SiO₂(101) (α-cristobalite, 4.9 single silanols/nm²), reaction O-GaMe2* + NH2 → O-GaMe(CH2)* + NH3 (hydrogen abstraction by a radical; following O-H* + GaMe3 → O-GaMe2* + CH4; the grafted Ga is bonded to one O and one OH of the surface), computational cell spanning 1.63 nm^2 | r2SCAN+rVV10 (remark: charges from the smooth valence density) | effective Bader charge at the TS geometry of the C atom taking part in the reaction -0.48 e | effective Bader charge at the TS geometry of the H atom taking part in the reaction 0.26 e | effective Bader charge at the TS geometry of the N atom taking part in the reaction -0.99 e
low-density a-InGaZnO₄ (ρ = 4.75 g/cm³), O atom (bonded to 3 Ga; 2.94 Å from the defect) at an O vacancy holding one H (charge +1; as H on metal; the missing O was bonded to 1 Ga and 2 Zn; nearest metals Ga at 1.8 Å, Zn at 2.1 Å, Zn at 2.8 Å, In at 3.1 Å and Ga at 3.7 Å) | LAK on r2SCAN geometries (remark: such values missed their lab check; a learned potential made the glass) | NQCC C_Q for ¹⁷O 5.07 MHz